Ir₇Ru (space group Fm3̄m, No. 225), (111) slab by r2SCAN => adsorption energy of O by r2SCAN 0.33 eV, adsorption energy of CO by r2SCAN -2.15 eV, adsorption energy of O less that of CO by r2SCAN 2.478 eV
ZrHf₂C₃ (space group P3̄m1, No. 164), (101̄2) slab by r2SCAN => adsorption energy of O by r2SCAN -0.246 eV
Cu₃SbSe₄ (space group I4̄2m, No. 121), (102) slab by r2SCAN => adsorption energy of O by r2SCAN 2.02 eV, adsorption energy of OH by r2SCAN 0.50 eV, adsorption energy of O less that of OH by r2SCAN 1.53 eV
MnCo (space group Pm-3m), (110) surface by r2SCAN => adsorption energy of O by r2SCAN -1.155 eV